{"compound": "amorphous SiO2 with 4.1 OH per nm²", "system": "reaction O-[C4H12NSi]* + MoOCl4 → O-MoCl4(O[C4H12NSi])* at a full inhibitor layer of bis(dimethylamino)dimethylsilane (bound by SiMe2(NMe2)2 + H* → SiC4H12N* + C2H7N; 2.1 per nm²), 1.45 nm² cell", "method": "rev-vdW-DF2//r2SCAN+rVV10", "remark": "not checked against measurements; its electronic state is in doubt; one patch of a glass that a learned potential made; the slab has a lower form", "saddle-point energy relative to the isolated reactants [eV]": 1.50}
{"compound": "amorphous Si₃N₄ with 4.3×10¹⁴ cm⁻² NH₂ and 4.3×10¹⁴ cm⁻² NH", "system": "reaction [C2H3O2]* + Mo(C6H6)2 → [C2H3O2]Mo(C6H6)* + C6H6 at a full inhibitor layer of acetic acid (bound by AcOH + NH2* → C2H3O2* + NH3; 4.3 per nm²), 1.16 nm² periodic slab model", "method": "HSE06-D3(BJ)//r2SCAN+rVV10", "remark": "not checked against measurements; a structure isn't fully relaxed; from a constrained structure, not a true saddle; its edge-sharing tetrahedra may be unusually reactive; one patch of a glass that a learned potential made; the slab has a lower form; the true top may be higher", "saddle-point energy relative to the isolated reactants [eV]": 0.09}
{"compound": "clean Cu(111) surface", "system": "reaction Ru(tmm)(CO)3 → Ru(CO)3* + tmm* (Ru(tmm)(CO)3 = tricarbonyl(trimethylenemethane)ruthenium) at a full inhibitor layer of 1-octanethiol (bound by OctSH → C8H17S* + ½ H2; 6.1 per nm²), 1.48 nm² periodic slab model", "method": "rev-vdW-DF2//r2SCAN+rVV10", "remark": "not checked against measurements; from a constrained structure, not a true saddle; the inhibitors move aside, over an unknown barrier", "saddle-point energy relative to the isolated reactants [eV]": 8.65, "surface reaction barrier starting from the adsorbed state [eV]": 8.93, "transition-state energy difference between the inhibited and uninhibited surfaces (inhibited − uninhibited, each at its best site) [eV]": 8.66}
{"compound": "clean Mo(110) surface", "system": "reaction Mo(NtBu)2(NMe2)2 → Mo(NtBu)2(NMe2)* + NMe2* (Mo(NtBu)2(NMe2)2 = bis(tert-butylimido)bis(dimethylamido)molybdenum) at a full inhibitor layer of 3-hexyne (bound by hexyne → C6H9* + ½ H2; 3.3 per nm²), less one molecule per cell,, 1.54 nm² periodic slab model", "method": "rev-vdW-DF2//r2SCAN+rVV10", "remark": "not checked against measurements; from a constrained structure, not a true saddle", "saddle-point energy relative to the isolated reactants [eV]": 2.28, "surface reaction barrier starting from the adsorbed state [eV]": 3.07, "transition-state energy difference between the inhibited and uninhibited surfaces (inhibited − uninhibited, each at its best site) [eV]": 6.30}
{"compound": "a-Al₂O₃ (7.2 OH/nm²)", "system": "reaction O-H* + PCl3 → O-PCl2* + HCl, 1.11 nm² periodic slab model", "method": "HSE06-D3(BJ)//r2SCAN+rVV10", "remark": "r2SCAN+rVV10 missed its lab check on barriers; a lower path may exist; one patch of a glass that a learned potential made; other bonds change too; the slab has a lower form", "saddle-point energy relative to the isolated reactants [eV]": -0.05}
{"compound": "a-HfO₂ (6.7 OH/nm²)", "system": "reaction O-H* + HfCl4 → O-HfCl3* + HCl at a full inhibitor layer of trimethoxy(propyl)silane (bound by Si(nPr)(OMe)3 + H* → SiC5H13O2* + CH4O; 2.5 per nm²), less one molecule per cell,, 1.19 nm² periodic slab model", "method": "r2SCAN+rVV10", "remark": "not checked against measurements; one patch of a glass that a learned potential made", "saddle-point energy relative to the isolated reactants [eV]": -1.03, "surface reaction barrier starting from the adsorbed state [eV]": 0.68, "transition-state energy difference between the inhibited and uninhibited surfaces (inhibited − uninhibited, each at its best site) [eV]": 0.61, "reaction energy before product desorption, relative to the separated reactants [eV]": -1.42, "net reaction energy with reactants and products at infinite separation [eV]": -0.98}
{"compound": "clean (100) surface of TiN", "system": "reaction Mo(PhEt)2 → Mo(PhEt)* + PhEt* (Mo(PhEt)2 = bis(ethylbenzene)molybdenum) at a full inhibitor layer of aniline (bound by aniline → C6H6N* + ½ H2; 4.5 per nm²), less one molecule per cell,, 1.78 nm² periodic slab model", "method": "r2SCAN+rVV10", "remark": "not checked against measurements; a structure isn't fully relaxed; from a constrained structure, not a true saddle", "saddle-point energy relative to the isolated reactants [eV]": 4.48, "transition-state energy difference between the inhibited and uninhibited surfaces (inhibited − uninhibited, each at its best site) [eV]": 4.50}
{"compound": "a-TiO₂ (4.1 OH/nm²)", "system": "reaction O-H* + Ru(tmm)(CO)3 → O-Ru(CO)3(tmm·H)* (Ru(tmm)(CO)3 = tricarbonyl(trimethylenemethane)ruthenium) at a full inhibitor layer of 3-hexyne (bound by hexyne + H* → C6H11*; 2.7 per nm²), less one molecule per cell,, 1.46 nm² periodic slab model", "method": "rev-vdW-DF2//r2SCAN+rVV10", "remark": "not checked against measurements; one patch of a glass that a learned potential made", "saddle-point energy relative to the isolated reactants [eV]": 0.62, "surface reaction barrier starting from the adsorbed state [eV]": 1.19, "transition-state energy difference between the inhibited and uninhibited surfaces (inhibited − uninhibited, each at its best site) [eV]": 0.27, "reaction energy before product desorption, relative to the separated reactants [eV]": -0.56}
{"compound": "bare W(110)", "system": "reaction Hf(NMe2)4 → C8H23HfN4* + H* (by C-H scission; Hf(NMe2)4 = tetrakis(dimethylamido)hafnium) at a full inhibitor layer of methanesulfonic acid (bound by MeSO3H → CH3SO3* + ½ H2; 6.1 per nm²), less one molecule per cell,, 1.48 nm² cell", "method": "r2SCAN+rVV10", "remark": "not checked against measurements; a lower path may exist; an unconfirmed saddle; the inhibitors move aside, over an unknown barrier", "saddle-point energy relative to the isolated reactants [eV]": 0.87, "transition-state energy difference between the inhibited and uninhibited surfaces (inhibited − uninhibited, each at its best site) [eV]": 4.49}
{"compound": "hydroxylated m-ZrO₂(1̄11) with 4.5 bridging OH/nm²", "system": "reaction [C4H9S]* + Ru(EtCp)2 → EtCp* + [C4H9S]Ru(EtCp)* (Ru(EtCp)2 = bis(ethylcyclopentadienyl)ruthenium) at a full inhibitor layer of butanethiol (bound by BuSH + OH* → C4H9S* + H2O; 3.0 per nm²), less one molecule per cell,, 1.33 nm² periodic slab model", "method": "rev-vdW-DF2//r2SCAN+rVV10", "remark": "not checked against measurements; from a constrained structure, not a true saddle", "saddle-point energy relative to the isolated reactants [eV]": 1.19, "surface reaction barrier starting from the adsorbed state [eV]": 2.16}
{"compound": "clean Ru(0001) surface", "system": "reaction MoOF4 → MoF4* + O*, 1.01 nm² periodic slab model", "method": "optB88-vdW//r2SCAN+rVV10", "remark": "r2SCAN+rVV10 missed its lab check on barriers; a lower path may exist; a structure isn't fully relaxed; an unconfirmed saddle", "saddle-point energy relative to the isolated reactants [eV]": -1.50}
{"compound": "model native oxide of Cu: Cu₂O(100), bridging OH coverage 5.6 per nm²", "system": "reaction [C4H9O3P]H* + MoCl5 → [C4H9O3P]MoCl4* + HCl at a full inhibitor layer of butylphosphonic acid (bound by BuPO3H2 + OH* → PC4H10O3* + H2O; 5.6 per nm²), less one molecule per cell,, 1.43 nm² periodic slab model", "method": "rev-vdW-DF2//r2SCAN+rVV10", "remark": "not checked against measurements; from a constrained structure, not a true saddle; the reference layer relaxed to a lower form; the true top may be higher", "saddle-point energy relative to the isolated reactants [eV]": 1.26}
{"compound": "hydrogenated amorphous silicon carbide (SiC:H) with 42% H (modelled as Si40C44H60)", "system": "reaction Si-H + H2 → Si-H + H2 of one molecule with one Si-H bond, at one 1.47 Å bond picked for a low transition state, with the attacked Si bonded to 1 H and 3 C, and the leaving H to 1 Si", "method": "rev-vdW-DF2 on r2SCAN+rVV10 geometries", "remark": "barely checked against measurements; the glass is a bond-switching model; other bonds change too; probably about 0.2 eV too low, to judge by coupled cluster on molecules", "barrier height ΔE‡ relative to the infinitely separated molecule and glass [eV]": 2.30, "E_act with respect to the molecule's most favorable state next to the bond [eV]": 2.28}
{"compound": "methylated silica glass (SiCOH) with three Si atoms per methyl group (simulation cell Si₃₀C₁₀O₅₅H₃₀)", "system": "reaction Si-O + NH3 → Si-NH2 + H-O of one molecule with one Si-O bond, scission of a representative 1.62 Å bond, with 4 O around the attacked silicon and 2 Si subtending 137° at the leaving oxygen", "method": "rev-vdW-DF2 on r2SCAN+rVV10 geometries", "remark": "barely checked against measurements; the glass is a bond-switching model; probably about 0.2 eV too low, to judge by coupled cluster on molecules", "barrier height ΔE‡ relative to the infinitely separated molecule and glass [eV]": 1.58, "E_act with respect to the molecule's most favorable state next to the bond [eV]": 1.80}